Calculated properties

1. (1 0 0)-oriented tetragonal CaSn$_2$Zn$_2$ surface (I4/mmm, no. 139), film thickness 9.0 Å: WC (remark: doubtful: it includes the strain energy of another functional's geometry) surface energy 0.72 J/m2
2. (1 0 0)-oriented orthorhombic Al$_2$Ni surface (Immm, no. 71), film thickness 7.8 Å: WC DOS within ~0.2 eV of E$_F$ 0.320 states/eV per atom
3. (1 0 0)-oriented orthorhombic sodium iodate surface (Pnma, no. 62), film thickness 12.8 Å: r2SCAN+rVV10 conduction band minimum below the vacuum level 3.34 eV
4. PdAuSn (I4mm), (110) surface, 15.0 Å film: PBEsol DOS within ~0.2 eV of E$_F$ 0.334 states/eV per atom
5. monoclinic Au$_6$Hf$_2$Ru (C2/m, no. 12): PBEsol bulk modulus B 180 GPa
6. WAl4 (P1): PBEsol DOS within ~0.4 eV of E$_F$ 0.337 states/eV per atom
7. orthorhombic Ge$_6$Mo$_2$W (Fmmm, no. 69): LDA DOS within ~0.2 eV of E$_F$ 0.246 states/eV per atom
8. (0 1 0)-oriented orthorhombic AgW$_7$ surface (Cmmm, no. 65), film thickness 4.4 Å: r2SCAN+rVV10+SOC vacuum work function 4.70 eV
9. Cd3Hg2Zn3S8 (P3m1): PBEsol lattice parameter a 3.986 Å, c-axis lattice parameter 26.42 Å
10. monoclinic Cd$_2$HgMgTe$_6$Zn$_2$ (Cm, no. 8): PBEsol hole effective mass m$_h$* harmonically averaged over directions 0.193 m₀, energy relative to the composition-weighted average of Mg$_3$Cd$_2$HgTe$_6$ and Zn$_3$Cd$_2$HgTe$_6$ in their Cm forms 4.438 meV per atom
11. Sb$_2$TeY$_3$, (10-10) film, parent-cubic {211} orientation, with a thickness of about 11 Å: vdW-DF-cx DOS within ~0.2 eV of E$_F$ 0.691 states/eV per atom
12. Ca5Si2Bi (Fmmm), neutral Si vacancy, 32-atom cell: PBEsol DOS within ~0.4 eV of E$_F$ 0.461 states/eV per atom
13. (1 1 1)-oriented cubic CuSn$_2$ surface (Fm-3m, no. 225), film thickness 11.1 Å: PET-OMat-S (machine-learned potential) surface energy 0.45 J/m2
14. cubic AsIrTe (P2$_1$3, no. 198), neutral Ir$_\text{Te}$ center, supercell of 48 atoms: r2SCAN mean radial shift ⟨Δr⟩ of the defect's first neighbours (negative if inward) -0.096 Å, largest displacement of a host atom 0.185 Å
15. (1 0 0)-oriented tetragonal CrHfN surface (P4/nmm, no. 129), film thickness 4.6 Å: r2SCAN (remark: doubtful) DOS within ~0.2 eV of E$_F$ 0.416 states/eV per atom, spin polarization ratio near the Fermi energy -25.79 %, highest spin moment of any atom 3.299 μ_B
16. Sc3In2Al (P4/mmm): PBEsol DOS within ~0.4 eV of E$_F$ 0.823 states/eV per atom
17. trigonal Cd$_5$HgSe$_3$Te$_3$ (P3m1, no. 156), I$_\text{Se}$ center (site 1 of 3), 1/9 substitution: HSE06 computed widest band gap in the vicinity of the Fermi level 0.433 eV, computed energy gap between occupied and unoccupied states 0.000 eV
18. rhombohedral InMnMoO$_6$Sc (R3, no. 146): LDA magnetization M 0.69 μB per atom
19. (11-20)-oriented rhombohedral silver orthotellurate surface (R-3, no. 148), film thickness 10.3 Å: PBEsol surface energy 0.67 J/m2
20. (1 1 0)-oriented monoclinic Ag$_3$Ga$_2$Sr surface (C2/m, no. 12), film thickness 12.4 Å: HSE12s DOS within ~0.2 eV of E$_F$ 0.430 states/eV per atom
21. α-calcium fluoride, W$_\text{Ca}$ center, 1/8 substitution: PBEsol net μ$_{spin}$ per cell 4 μ_B
22. NbVC (C2/m), neutral Nb-on-V antisite, 36-atom cell, from the pure elements: HSE06 (remark: doubtful: it includes the strain energy of another functional's geometry) formation enthalpy -0.33 eV
23. CuLi$_5$O$_4$, (100) film, about 10 Å thick, orientation given in the ordered crystal's axes, with potassium in place of the outermost lithium: r2SCAN E$_{vac}$ − E$_{VBM}$ 1.22 eV
24. tetragonal Al$_7$GaLa$_2$ (P4mm, no. 99): PBEsol DOS within ~0.4 eV of E$_F$ 0.475 states/eV per atom